Simulation summary

We ran r²SCAN+D3(BJ) on Zr2TiSe6 (space group P-31m) and found that its heat of formation is -1.47 eV per atom.
We ran r2SCAN on Zr₂Ir₆B (space group Fm3̄m, no. 225) and found that its heat of formation is -0.90 eV per atom.
When Sn₄RuP₄ (space group P1, no. 1) is calculated with r2SCAN, the heat of formation is -0.18 eV per atom.
When Sn₅Se₆ (space group C2/m, no. 12) is calculated with TM (remark: doubtful: it includes the strain energy of another functional's geometry), the heat of formation is -0.43 eV per atom.
When Sc₈Te₃S₅Se₂ (space group P1, no. 1) is calculated with r2SCAN, the heat of formation is -1.87 eV per atom.
When Sc₂Zr₂Ti₃MnP₄ (space group Cmm2, no. 35) is calculated with r2SCAN, the heat of formation is -1.12 eV per atom.
When RbNa₂TaSe₄ (space group I4̄2m, no. 121) is calculated with LDA (remark: doubtful: it includes the strain energy of another functional's geometry), the heat of formation is -0.96 eV per atom.
We ran r2SCAN on Cu₄In₂Al₂S₆TeSe (space group P1, no. 1) and found that its heat of formation is -0.72 eV per atom.
We ran LDA on MgHf₂In₃ (space group P4/mmm, no. 123) (remark: doubtful: it includes the strain energy of another functional's geometry) and found that its heat of formation is -0.18 eV per atom.
When CrPt₁₂Pd₃ (space group P4/mmm, no. 123) is calculated with PBEsol, the heat of formation is -0.09 eV per atom.
We ran MACE-MPA-0 (machine-learned potential) on Sc₃As₂ (space group Pnma, no. 62) and found that its heat of formation is -1.17 eV per atom.
We ran MACE-MPA-0 (machine-learned potential) on TiW₂Mn (space group F4̄3m, no. 216) and found that its heat of formation is -0.11 eV per atom.
When Y₅TiN₆ (space group C2/m, no. 12) is calculated with r2SCAN, the heat of formation is -1.89 eV per atom.
When TaWSe4 (space group Pmma) is calculated with optB86b-vdW (remark: doubtful: it includes the strain energy of another functional's geometry), the heat of formation is -0.67 eV per atom.
We ran SevenNet-0 (machine-learned potential) on TiBiO₄ (space group Cmcm, no. 63) and found that its heat of formation is -1.96 eV per atom.
We ran GAM on Mg4Ag6InHg (space group P2/m) and found that its heat of formation is -0.05 eV per atom.